Simulation summary

[DFT-PBEsol] Ba3Si2 (P43212, no. 96): harmonic average of the effective mass of holes over crystal directions = 0.976 m_e, GH = 17.70 GPa, Young's modulus E in the Hill approximation = 45.18 GPa, elastic modulus C11 = 53.29 GPa, elastic modulus C12 = 19.25 GPa
[DFT-PBE] NbWS2Se2, two-dimensional structure (remark: doubtful): vacuum work function = 5.77 eV
[DFT-PBE] MgVOs2C4 (P4mm, no. 99): DOS near EF (about ±0.2 eV) = 0.342 states/eV per atom
[DFT-PBEsol] Y2CaSe4 (Fd-3m, no. 227): calculated E_gap = 2.04 eV
[DFT-PBEsol] thiospinel iron thioindate, uniaxial strain ε = +1.2% along [001]: DOS near EF (about ±0.4 eV) = 0.379 states/eV per atom, spin polarization around the Fermi energy = -91.43 %, largest single-site spin moment (m_max) = 3.061 Bohr magnetons, energy difference ΔE with respect to the unstrained lattice = 0.645 meV per atom, uniaxial stress σ (positive in tension) = 0.829 GPa
[DFT-PBEsol] germanium monosulfide, two-dimensional structure, in-plane εxx = εyy = +1.2% (remark: doubtful): conduction-band effective mass = 0.19 m_e
[rev-vdW-DF2] TaNbVSi6 (P2, no. 3): E_f = -0.44 eV atom⁻¹
[PBE0@PBE] MgCdZnO3 (Imm2, no. 44), uniaxial ε_[100] = +3%, ε⊥ = 0: calculated direct band gap = 2.916 eV
[PBE+U] EuRu2Ge (P63/mmc): total magnetic moment per atom = 1.48 μ_B/atom
[WC] Mg2GeZnO4 (R3m, no. 160): harmonic average of the effective mass of holes over crystal directions = 2.362 m_e
[hybrid DFT (HSE06)] ScGa2AlN4 (P3m1), at 8 GPa: calculated E_gap = 3.89 eV
[PBE+D3(BJ)] SbVSe4 (P-6m2, no. 187): volume per atom = 22.3 Å³ per atom
[PBEsol0] Sc4InN5 (R-3m): calculated direct band gap = 3.207 eV
[WC] Rh2Ni3Al10 (P4/mmm, no. 123), (001)-plane biaxial strain: +4.5%: DOS near EF (about ±0.4 eV) = 0.404 states/eV per atom
[GFN1-xTB (tight binding)] h-boron nitride, uniaxial ε_[1-100] = +1.5%, ε⊥ = 0: energy difference ΔE with respect to the unstrained lattice = 5.298 meV per atom, uniaxial stress σ (positive in tension) = 12.17 GPa
[PET-OMat-S (machine-learned potential)] MgY4ScIr2 (R-3m, no. 166): volume per atom = 22.7 Å³ per atom
[PET-MAD-S 1.6 (machine-learned potential)] InGaSe2 (I222, no. 23): lowest zone-centre optic mode frequency (negative when imaginary) = -48.70 cm⁻¹
[GFN1-xTB (tight binding)] B6N5Sb (P-62m) (remark: doubtful: the gap is so narrow that the bands may be inverted): conduction-band effective mass = 0.21 m_e
[DFT-PBE] In5AlAs6 (P3m1, no. 156), fixed In5AlP6 cell: calculated direct band gap = 0.304 eV
[PBE+D3(BJ)] TaW3S4Se4 (P3m1, no. 156) (remark: doubtful): DOS near EF (about ±0.4 eV) = 0.195 states/eV per atom
[PW91] 2H-SiGe, uniaxial strain ε = +1% along [1-100]: energy difference ΔE with respect to the unstrained lattice = 0.983 meV per atom, uniaxial stress σ (positive in tension) = 1.432 GPa
[r²SCAN+D3(BJ)] α-BiI (C2/m), +3.6% shear strain between [010] and [100]: energy difference ΔE with respect to the unstrained lattice = 2.236 meV per atom, shear component of the stress tensor = 0.485 GPa
[GW (G0W0 from PBE)] In2Ga2P3As (R3m, no. 160): calculated E_gap = 0.86 eV
[PBE+D3] GaPb (C2/m, no. 12): calculated E_gap = 0.00 eV